Crystal & Symmetry & System & Theory & Remark & Result \\
\hline
monoclinic InGaZnO$_{4}$ (IGZO) & P2/m & F$_{O}$-F$_{i}$ complex, cation-ordered supercell, global-minimum configuration found per charge state & HSEsol & not checked against measurements & minimum principal component of the elastic dipole tensor for q = 0 (positive = expansive) 6.7 eV; median of the three elastic dipole tensor eigenvalues for the defect with charge 0 (positive when the crystal tends to expand) 13.9 eV; largest principal value of the elastic dipole tensor in charge state 0 (positive for lattice expansion) 17.7 eV \\
clean RuAl(110) surface & - & surface Ru atom (bonded to 6 Al and 4 Ru, and to 2 O and Ru of the adsorbate; 0.1 Å above the adsorbate-free surface's top heavy atom; one of 2 alike) beside intact adsorbed RuO4, at a coverage of 1.00/nm² & RPBE ΔSCF on r2SCAN+rVV10 geometries & its lab check passed, but had no case like this; partly dissociated, with a bond stretched by over 18%; at best metastable, as a reacted form is lower & Ru 3d5/2 relative binding energy (substrate line set to zero) 0.75 eV \\
aqueous-phase silicon–nitrogen bond scission by two HF in silicon nitride modeled as the Si(NH$_{2}$)$_{2}$(OH)-NHSiH$_{3}$ cluster & - & associative mechanism, 3 additional explicit waters, preformed etchant complex at 1 mol/L & ωB97M-V/SMD//B3LYP-D4 & this method missed its lab check; in ωB97M-V/SMD it lies below a neighboring minimum, so is no barrier from that side & ΔG$_{TS4}$ relative to the sum of the isolated reactants (H transfer, T = 25 °C) -68.5 kJ/mol \\
N dangling bond (back-bonded to two Si) near the nitrided SiO$_{2}$/Si(001) interface & - & a-SiO$_{2}$, 2.0 Å from interface 2, E$_{F}$ at Si VBM, chemical potential from the H$_{2}$ molecule & r²SCAN & one site in one model; not checked against measurements & ΔE$_{f}$ (q = -1) from the H-terminated site 2.29 eV \\